DFT results

DFT-r2SCAN run on a-InGaZnO (In:Ga:Zn = 1:4:1), Ga atom (bonded to 5 O; 3.92 Å from the defect) at an O vacancy (charge 0; the missing O was bonded to 2 Ga; nearest metals Ga at 1.7 Å, Ga at 1.7 Å, Zn at 2.7 Å, Ga at 2.9 Å and Zn at 3.1 Å) (remark: such values missed their lab check; a learned potential made the glass; the sign means little, as η is near 1) finished: quadrupole interaction constant C_Q of the ⁷¹Ga nucleus = 18.6 MHz, asymmetry parameter η of the electric field gradient tensor = 0.99
HSE06 on r2SCAN geometries run on Ga-Zn-O in the amorphous phase (Ga:Zn at. ratio 5:1), Ga atom (bonded to 4 O; 2.87 Å from the defect) at an O vacancy holding two H (charge +2; as one H on metal and a hydroxyl; the missing O was bonded to 2 Ga and 1 Zn; nearest metals Ga at 1.8 Å, Ga at 2.1 Å, Zn at 2.5 Å, Ga at 2.9 Å and Ga at 3.1 Å) (remark: such values missed their lab check; a learned potential made the glass) finished: quadrupole interaction constant C_Q of the ⁷¹Ga nucleus = 13.3 MHz
DFT-r2SCAN run on In-Ga-O in the amorphous phase (In:Ga at. ratio 1:5), Ga atom (bonded to 5 O; 3.33 Å from the defect) at an O vacancy (charge +2; the missing O was bonded to 1 In and 2 Ga; nearest metals Ga at 2.2 Å, Ga at 2.4 Å, Ga at 2.8 Å, Ga at 2.8 Å and In at 2.9 Å) (remark: such values missed their lab check; a learned potential made the glass) finished: quadrupole interaction constant C_Q of the ⁷¹Ga nucleus = -22.2 MHz, asymmetry parameter η of the electric field gradient tensor = 0.84
HSE06 on r2SCAN geometries run on In-Ga-O in the amorphous phase (In:Ga at. ratio 1:2), Ga atom (with a share of the trapped electrons; neighbours O at 1.84, 1.92 and 1.99 Å; nearest metal In at 2.58 Å; 4.33 Å from the defect) at interstitial H (charge -1; as a hydroxyl; nearest metals Ga at 2.4 Å, In at 2.7 Å, Ga at 2.8 Å, Ga at 3.1 Å and Ga at 3.2 Å) (remark: such values missed their lab check; a learned potential made the glass; metals trap two of the electrons, and in HSE06 such forms are almost never as stable as charge +1; includes a lasting rearrangement of the glass; the sign means little, as η is near 1) finished: quadrupole interaction constant C_Q of the ⁷¹Ga nucleus = 28.2 MHz, asymmetry parameter η of the electric field gradient tensor = 0.87
DFT-r2SCAN run on Ga-Zn-O in the amorphous phase (Ga:Zn at. ratio 2:1), Ga atom (bonded to 5 O at 1.85 to 2.03 Å), defect-free, quenched sample 7 (remark: such values missed their lab check; a learned potential made the glass) finished: quadrupole interaction constant C_Q of the ⁷¹Ga nucleus = 15.6 MHz, asymmetry parameter η of the electric field gradient tensor = 0.36
DFT-r2SCAN run on a-Ga2O3, Ga atom (bonded to 4 O at 1.83 to 1.90 Å), defect-free, quenched sample 5 (remark: such values missed their lab check; a learned potential made the glass) finished: quadrupole interaction constant C_Q of the ⁷¹Ga nucleus = 8.2 MHz, asymmetry parameter η of the electric field gradient tensor = 0.38
HSE06 on r2SCAN geometries run on a-InGaZnO (In:Ga:Zn = 2:3:1), Ga atom (bonded to 4 O at 1.80 to 1.91 Å), defect-free, quenched sample 8 (remark: such values missed their lab check; a learned potential made the glass; the sign means little, as η is near 1) finished: quadrupole interaction constant C_Q of the ⁷¹Ga nucleus = -16.4 MHz
DFT-r2SCAN run on Ga-Zn-O in the amorphous phase (Ga:Zn at. ratio 1:1), Ga atom (bonded to 4 O at 1.78 to 1.92 Å), defect-free, quenched sample 6 (remark: such values missed their lab check; a learned potential made the glass) finished: quadrupole interaction constant C_Q of the ⁷¹Ga nucleus = 27.8 MHz, asymmetry parameter η of the electric field gradient tensor = 0.56
HSE06 on r2SCAN geometries run on In-Ga-O in the amorphous phase (In:Ga at. ratio 1:1), Ga atom (bonded to 4 O at 1.86 to 1.89 Å) (the higher in coupling of 2 such), defect-free, quenched sample 5 (remark: such values missed their lab check; a learned potential made the glass) finished: quadrupole interaction constant C_Q of the ⁷¹Ga nucleus = -11.5 MHz